Calculated properties

C2CrMo2N2Ti in P-3m1 by DFT (PBEsol) → magnetic moment per atom 0.1 μ_B/atom
B2CNi2U in I4/mmm, uniaxially strained by +0.75% along [110] by DFT (r2SCAN) → density of electronic states g(E) within roughly 0.4 eV on either side of the Fermi level 0.742 states/eV per atom, DOS spin polarization near EF 3.26 %, maximum local spin moment 1.771 μB
ScGa3Al3N7 in Cm, -1.5% uniaxial strain along [010] by DFT (r2SCAN) → CBM effective mass 0.29 m₀
CaPo4Tl2 in I4/mmm by PET-MAD-S 1.6 (machine-learned potential) → compression modulus 29 GPa
BaMg2P2 in I4/mmm by LMBJ → mh* (harmonic average over directions) 0.606 m₀
GeLi2MgS4 in I-42m by DD-r2SCANH → calculated band gap 4.6 eV
Pb2GeO4 in I4/mmm by DFT (LDA) (remark: doubtful: the cell is unstable against strain in DFT) → c11 226.0 GPa, c12 91.84 GPa, c13 91.59 GPa, c33 211.9 GPa, c44 -39.34 GPa
MoN4Zr4 in I4/m by DFT (LDA) (remark: doubtful: it includes the strain energy of another functional's geometry) → E_f -1.8 eV atom⁻¹
Al6Co2Nb in Fmmm by MACE-MPA-0 (machine-learned potential) → lowest ω_opt(Γ) (< 0 if imaginary) 65.61 cm-1
Mg4Se2STe in I-42m by PET-OMat-S (machine-learned potential) → G_VRH 15.08 GPa, Hill Young's modulus EH 40.76 GPa, c11 58.21 GPa, c12 40.37 GPa, c13 39.48 GPa, c33 55.49 GPa
Br6PdTe2 in P-1, under 8 GPa pressure by MS-B86bl → CBM effective mass 0.43 m₀
ZrTiAs2Se2 in C2/m by TPSS (remark: doubtful: it includes the strain energy of another functional's geometry) → E_f -1.1 eV atom⁻¹